Computed values

crystal & symmetry & method & formation energy [eV per atom] \\
\hline
BaSrCa$_{2}$Zn$_{4}$Sn$_{4}$ & C2/m & vdW-DF3-opt1 & -0.6 \\